Simulation summary

Al2Cu2NbPd2Ti [P-4m2]
functional: MS-PBEl
computed energy band gap: 0.0 eV

AlIn4P4Sb [P1]
functional: rev-vdW-DF2
directional harmonic mean hole mass ⟨1/mh*⟩⁻¹: 0.119 mₑ